According to r2SCAN+D4, Bi₂SeS₂ (space group R3̄m) has a shear modulus μ of 19 GPa and a modulus of elasticity in tension of 48 GPa.
At the r2SCAN level, Ti₄Al₂CO (space group Pmma) shows a shear modulus μ of 122 GPa and a modulus of elasticity in tension of 290 GPa.
According to r2SCAN, Ti5TaC6 (space group C2/m) has a shear modulus μ of 210 GPa and a modulus of elasticity in tension of 502 GPa.
According to r2SCAN+rVV10, Y₄S₅ (space group I4/m) has a shear modulus μ of 49 GPa and a modulus of elasticity in tension of 123 GPa.
At the r2SCAN+U level, MnSnF₆ (space group R3̄) shows a shear modulus μ of 20 GPa and a modulus of elasticity in tension of 43 GPa.
According to r2SCAN, Mn2FeTaO6 (space group R3) has a shear modulus μ of 64 GPa and a modulus of elasticity in tension of 169 GPa.
According to r2SCAN, Zr₂Ge (space group I4/mcm) has a shear modulus μ of 90 GPa and a modulus of elasticity in tension of 219 GPa.
At the r2SCAN level, Pd₈Se (space group I4/mmm) shows a shear modulus μ of 22 GPa and a modulus of elasticity in tension of 64 GPa.